Calculated properties

## wurtzite AlN, palladium at the aluminum position, spin-1/2 center with charge -2, near-Cs symmetry
PBEsol on HSE06 geometries results
combined contribution of all aluminum atoms to the net spin magnetisation: 0.05 electrons
combined contribution of all nitrogen atoms to the net spin magnetisation: 0.36 electrons
combined contribution of all palladium atoms to the net spin magnetisation: 0.59 electrons

## amorphous indium-zinc oxide (1:3 In:Zn), In atom (with a share of the trapped electrons; neighbours O at 2.15, 2.15, 2.23 and 2.34 Å; nearest metal Zn at 2.70 Å; 2.08 Å from the defect) at an O vacancy (charge 0; the missing O was bonded to 2 In and 1 Zn; nearest metals Zn at 1.2 Å, In at 1.9 Å, In at 2.1 Å, Zn at 3.2 Å and Zn at 3.4 Å)
r2SCAN meta-GGA results
remark: a learned potential made the glass
s-electron gain inside the atomic sphere vs. the same atom with no defect: 0.10

## the reaction TiCpCl3* → TiCpCl2* + Cl* on Si-terminated C54-TiSi2(111) precovered with 8.8 Cl per nm², 1.36 nm² cell
harmonic transition-state theory on r2SCAN+rVV10//rev-vdW-DF2 results
remark: the same calculation in rev-vdW-DF2 missed its lab check on clean surfaces' barriers; the layer has a lower arrangement that the search missed; the surface itself rearranges; counts from the reactant's rearranged layer; the top may be too high, as its layer is in a higher form than the reactant's; the search may have missed a lower arrangement of the layer; may include a further rebuilding of the surface; no saddle, and the path may rise further; may be too fast, as any rise to the separated fragments isn't counted
log10 of the reactive sticking probability at 300 °C, assuming no blocking by the layer: -19.7

## cubic diamond (C), fluorine in an interstitial position, charge state -1, free-carrier scattering neglected, defect concentration 1 × 10²⁰ cm⁻³, T = 300 K, RTA
PBEsol (partly with r2SCAN force constants) + T-matrix and Boltzmann transport results
remark: the same calculation in r2SCAN missed its lab check on dopants that give free carriers; may not be converged in the phonon mesh; from a small supercell, whose images affect the defect strongly; rough, as an atom is too loosely held to be harmonic
vibrational frequency below which modes carry 50% of the phonon heat flux: 10 THz
phonon mean-free-path threshold below which 50% of heat conduction occurs: 480 nm

## one Sb adatom at the triangular-microfaceted B step of the Pd(111) surface
r2SCAN+rVV10 results
remark: this method missed its lab check on barriers; the slab's magnetism may be an artefact
terrace hopping barrier, upper terrace: 0.132 eV
step-edge diffusion barrier (hopping along the step's foot): 0.623 eV
exchange barrier for interlayer transport down the step, measured from the upper-edge site: 0.046 eV
excess energy of the exchange-descent transition state over the terrace-diffusion transition state: 0.095 eV

## gaseous GeH(CF3), name: hydrido(trifluoromethyl)germanium
binary-encounter-Bethe (BEB) theory on G0W0 levels//ωB97X-D3(BJ) results
remark: not checked against measurements
electron energy at which the ionization cross section peaks: 92 eV

## amorphous In-Ga-Zn-O (In:Ga:Zn = 3:1:1), In atom (bonded to 4 O at 2.01 to 2.08 Å), pristine structure from quench run 5
LAK on r2SCAN geometries results
remark: such values missed their lab check, which had only other elements; a learned potential made the glass
quadrupole coupling constant C_Q of ¹¹⁵In: 252 MHz

## single Hf atom on suspended single-layer GaS with one V_S in the top face, at the minimum-energy position
r2SCAN+rVV10 results
remark: a lower state that displaces an atom of the sheet isn't counted
height relative to the layer mid-plane (negative below): 0.13 Å
electrons lost by Hf according to Bader charge analysis: 1.33 e
d_min(Hf–S): 2.72 Å

## amorphous gallium-zinc oxide (1:1 Ga:Zn), O atom (bonded to 2 Ga and 1 Zn; 3.12 Å from the defect) at an O vacancy with one H 2.2 Å away (charge -1; as H on metal; the missing O was bonded to 1 Ga and 3 Zn; the metals nearest to the vacant site are Ga at 1.5 Å, Zn at 1.7 Å, Zn at 1.8 Å, Zn at 2.0 Å and Ga at 3.3 Å)
LAK on r2SCAN geometries results
remark: such values missed their lab check; a learned potential made the glass; metals trap two of the electrons
¹⁷O quadrupole coupling constant (C_Q): 5.75 MHz

## an O vacancy near the interface of amorphous Al2O3 on amorphous SiO2, 0.5 Å into the amorphous SiO2 from interface 1, at a site bonded to 1 Al + 1 Si
TASK results
remark: one site in one model; a metastable level in HSE06; a lower state of another sort isn't counted; the same calculation in HSE06 missed its lab check
(+2/+1) charge transition level above the VBM of amorphous Al₂O₃: 1.70 eV

## Ti(0001) + 3.4 I nm⁻² (terrace), etch step *TiI + *I → TiI2(g) (the Ti is an adatom, and takes I from the terrace), 1.19 nm² slab cell
r2SCAN+rVV10 results
remark: not checked against measurements; r2SCAN+rVV10's magnetism here may be an artefact; the open-shell product is less sure
E_rxn to the isolated products: 5.00 eV
product desorption energy, starting from its lowest-energy adsorption mode found: 5.11 eV

## the gas-phase reaction Hf(N(CH3)2)3Cp + cyclo[CH2SiH2CH2SiH2] → Hf(CH2SiH2CH2SiH2(cyclo[CHCHCHCHCH]))(N(CH3)2)3, second reactant: a molecular model of a carbosilane ring of two Si; surface modeled: a low-k organosilicate
ωB97M-V//ωB97X-D3(BJ) results
remark: not checked against measurements; another of the model's groups binds in the highest saddle, which may lie too low
activation enthalpy at 298 K relative to the separated reactants on the singlet surface: 194.1 kJ mol⁻¹

## ZrSiO4 (I41/amd), Al on Si's site next to a vacancy of O, charge +1, atom: Al with 4 O at 1.71 to 1.97 Å, part of the defect
r2SCAN meta-GGA results
ground-state partial charge on aluminum from Bader analysis: 2.46 e

## Ta₂C (P3̄m1), chlorine in an interstitial position, most stable site, Cl replaces C and kicks it off its lattice site, Cl bonded to 6 Ta, displaced C off-lattice
r2SCAN meta-GGA results
QTAIM atomic charge q(Cl): -1.15 e
QTAIM atomic basin volume of Cl: 14.3 Å^3

## B4 ZnO, silver-vacancy pair (Ag(Zn)–V(O)), N↑ − N↓ equivalent to 1 μB at q = 0 and 0 μB at q = -1
DD-r2SCAN results
remark: one charge is never the lowest (negative U)
transition level ε(0/−1) measured from the VBM: 2.11 eV
transition level ε(0/−1) measured down from the CBM: 1.24 eV

## hydroxylated α-Al2O3(1-102), with 4.1 terminal OH and 4.1 bridging OH per nm², after replacing 5.8 OH per nm² by F, 1.22 nm² slab cell
r2SCAN+rVV10 results
remark: a rebuilt layer, which a real surface needn't reach; the starting surface has a lower form
vacuum-referenced VBM of the slab's upper half: -7.46 eV
lowest unoccupied state in the upper half of the slab, referenced to the vacuum level: -2.36 eV

## amorphous Si₃₆O₇₅H₆ cell representing SiO₂ with one OH per six silicon atoms, one NH3 molecule, at one cell's bottleneck, in a ring of 11 Si and 11 O atoms, centred 2.21 Å from the nearest atom of the undisturbed glass, closest contact H to O 2.02 Å, at the transition state
r2SCAN+rVV10 results
remark: the glass is a bond-switching model; a lower path may be missing
ω_harm of the guest (highest mode, fixed host): 3600 cm^-1
2nd highest harmonic frequency of the guest (host atoms fixed): 3570 cm^-1
3rd highest guest harmonic frequency in the frozen-host approximation: 3480 cm^-1
harmonic vibrational frequency of the guest's 4th highest mode with the glass atoms frozen: 1690 cm^-1
harmonic vibrational frequency of the guest's 5th highest mode with the glass atoms frozen: 1650 cm^-1
harmonic vibrational frequency of the guest's 6th highest mode with the glass atoms frozen: 1170 cm^-1

## Hf₀.₇₅Zr₀.₂₅O₂ (polar orthorhombic Pca2₁) doped with Y on 12.5% of the cation sublattice and charge-balanced by vacancies on 3.12% of O sites, cell and ions relaxed to zero stress, single Hf₂₁Zr₇Y₄O₆₂ SQS cell
DFT-LDA results
remark: not checked against measurements
bulk modulus (Voigt–Reuss–Hill average): 224 GPa
Hill-averaged shear modulus: 93 GPa

## NbC (Fm3̄m), sodium at the niobium position
r2SCAN meta-GGA results
remark: not checked against measurements
solution energy of Na relative to bulk Na and bulk Nb: 3.49 eV

## o-HfO₂ (Pca2₁), tantalum-yttrium pair (Ta(Hf)–Y(Hf)), most stable geometry for each charge state
r2SCAN meta-GGA results
remark: not checked against measurements
relaxation volume for q = +1, EF at the VBM: 4.4 Å^3
relaxation volume in charge state +1 with the Fermi level at the conduction band minimum: 6.2 Å^3

## product complex of the gas-phase abstraction Ti(CH3CH(CH3)O)4 + OH → Ti(CH3CH(CH3)O)3(CH3C(CH3)O) + H2O, doublet spin state
PBE0-D3(BJ)//ωB97X-D3(BJ) results
remark: not checked against measurements
H_rel (298 K, separated reactants as zero): -145.9 kJ mol⁻¹

## antipolar Pbca-Hf₀.₂₅Zr₀.₇₅O₂ with 3.12% of the host cations replaced by germanium, cell and ions relaxed to zero stress, single Zr₂₄Hf₇GeO₆₄ SQS cell
r2SCAN+rVV10 results
cell volume per cation: 33.29 Å^3

## Sc-doped InGaZnO₄ (R3m, 11.1% of Zn sites substituted, 1.4×10²¹ cm⁻³), layered Ga/Zn ordering, periodically repeated neutral impurities, r2SCAN lattice of the pure host crystal, spin-orbit coupling not included
TASK on r2SCAN geometries results
remark: not checked against measurements
calculated bandgap of the undoped material: 2.672 eV

## low-cristobalite SiO₂ (101) facet terminated by single silanols at 4.9/nm², S atom (in FeHS; bonded to H and Fe; accepting an H bond from O) of the adsorbed product of the step O-Fe(C5H5)* + H2S → O-Fe(SH)* + CpH (earlier: FeCp2 binds at O-H and loses Cp as CpH), 0.61 nm⁻² coverage
r2SCAN on r2SCAN+rVV10 geometries results
remark: the product may have lower forms; less sure, as electrons probably drifted into a level that the hole pulls down
net Bader charge of the core-ionized sulfur atom, core-hole charge included: -0.29 e
Bader electron gain ΔN of the adsorbate in response to core ionization (overestimates the transferred charge): 0.22

## reaction HCl* → Cl* + H* on Si-terminated IrSi(011) (axes b < a < c) precovered with 8.9 Cl per nm², slab cell with a surface area of 1.57 nm²
r2SCAN+rVV10//rev-vdW-DF2 results
remark: the same calculation in rev-vdW-DF2 missed its lab check on clean surfaces' barriers; any barrier to entering the layer is left out
TS energy vs. gas-phase reactant: -0.16 eV

## Mo(110) + 0.5 ML O (3-fold hollow, 2×1), one impact of a neutral 50 eV Ar atom, incident normal to the surface, aimed at a point 0.1 Å from the highest Mo atom, on a line 1.77 Å from O 1.1 Å above the top and 1.78 Å from O 1.1 Å above the top, slab at 0 K, depths below the host's highest atom, with negative values above it
r2SCAN molecular dynamics results
remark: one trajectory, not a mean
potential energy gain after 27.6 fs: 8.74 eV
potential energy gain after 35.9 fs: 10.04 eV
potential energy gain after 43.8 fs: 15.75 eV
potential energy gain after 51.6 fs: 14.25 eV
potential energy gain after 67.3 fs: 17.76 eV
potential energy gain after 75.1 fs: 20.02 eV

## interfacial N dangling bond backed by three Ga, with F added, in SiO₂ on the polar faces of GaN, 1.1 Å deep in GaN, interface 2, N-face (0001̄) GaN/SiO₂
HSE06 hybrid DFT results
remark: one site in one model; the passivant doesn't stay bonded at the defect; the defect moves or rebonds away from this site
net spin magnetic moment in charge state -2: 0.00 μB
shortest bond length of the F atom, to Si, charge state -2: 1.766 Å
intrinsic atomic orbital charge, F atom, q = -2: -0.53 e

## freestanding (1̄11)-oriented monoclinic Hf₀.₅Zr₀.₅O₂ (P21/c) thin film with a thickness of 6 cation layers, Hf/Zr planar ordering, bare, 2 Dy_Hf and 1 V_O per 44 Å² cell, dopants in the central layers
one-shot HSE06 on r2SCAN+rVV10 orbitals and geometries results
remark: not checked against measurements; the k-mesh can miss a band edge; 4f levels left out
IE (higher-E_vac face): 7.60 eV
IE (lower-E_vac face): 7.42 eV
electron affinity of the surface with the higher vacuum level: 2.77 eV
E_vac − E_CBM on the side where the vacuum level is lower: 2.59 eV
calculated band gap (counting any surface states): 4.83 eV

## InGaAs₂, In recoil, single 10.9 eV PKA trajectory in CuAu-ordered zinc blende, 144-atom cell, T = 0 K, struck atom bonded to 4 As, kick [-0.48 -0.73 1] at 14° from the nearest bond, line passing 0.6 Å from the As atom 2.5 Å ahead
r2SCAN molecular dynamics results
displacement of the primary knock-on atom from its lattice site at 841.11 fs: 0.96 Å

## amorphous In-Zn oxide (In:Zn = 5:1), O atom (bonded to 4 In; 3.01 Å from the defect) at an O vacancy holding two H (charge 0; as two H on metals; the missing O was bonded to 3 In; nearest metals In at 2.0 Å, In at 2.1 Å, In at 2.2 Å, In at 3.3 Å and Zn at 3.3 Å)
r2SCAN meta-GGA results
remark: such values missed their lab check; a learned potential made the glass
¹⁷O quadrupole coupling constant (C_Q): 1.85 MHz
quadrupolar asymmetry parameter ηQ: 0.76

## amorphous In-Ga-Zn oxide (In:Ga:Zn = 2:1:2), O atom (bonded to 2 In and 1 Zn; 2.79 Å from the defect) at an O vacancy holding one H (charge +1; as H on metal; the missing O was bonded to 1 In, 1 Ga and 1 Zn; nearest metals Ga at 1.7 Å, In at 2.3 Å, Zn at 2.4 Å, In at 3.3 Å and Zn at 3.3 Å)
r2SCAN meta-GGA results
remark: such values missed their lab check; a learned potential made the glass
¹⁷O quadrupole coupling constant (C_Q): 5.45 MHz
quadrupolar asymmetry parameter ηQ: 0.55

## Ge–O scission by HF₂⁻(aq) in the Ge(OH)F₂-OSiH₃ cluster representing the oxide of SiGe, 3 additional explicit waters, etchant concentration 1 mol/L, associative mechanism, alternative to the lowest-energy path located
ωB97M-V/C-PCM//B3LYP-D4 results
remark: this method missed its lab check; rough, as a constrained structure stands in for a saddle
ΔG‡(25 °C, largest rise from reactants or any earlier minimum): 38.7 kJ mol⁻¹